Computed values

With r²SCAN with independent particles and HSE06's gap, at long wavelengths, we obtain for RbSc2TaO6 (R-3) (gap: HSE06, wavelength: 589, thickness: 500) a static refractive index in the independent-particle approximation of 1.77 and a long-wavelength birefringence in the independent-particle approximation of 0.165.